First-principles data

According to r²SCAN on HSE06 geometries, a substitutional vanadium impurity at the Al site in 2H-AlN (charge 0, spin 1, about C3v symmetry, nucleus: Al with 4 N at 1.88 to 1.90 Å, 3.13 Å from the atom with the most spin, mean of 6 alike) has a ²⁷Al nuclear quadrupole coupling constant (NQCC) of 1.71 MHz and a net spin within the atom's Voronoi cell of 0.006 electrons.
At the DFT-HSE06 level, a substitutional Sc impurity at the Al site (Sc_Al) in alpha-Al₂O₃ (space group R3̄c) (charge +1, spin 1/2, about C1 symmetry, nucleus: Al with 5 O at 1.78 to 1.97 Å, 2.4 Å from the atom with the most spin) shows a ²⁷Al nuclear quadrupole coupling constant (NQCC) of 6.29 MHz, an EFG asymmetry parameter η of 0.53, a net spin within the atom's Voronoi cell of 0.001 electrons, a net s-electron spin within the atom's projector augmented-wave sphere of -0.001 electrons, a l = 1 component of the spin population in the atom's PAW sphere of -0.002 electrons and a d-projected spin magnetization within the atom's PAW sphere of 0.001 electrons.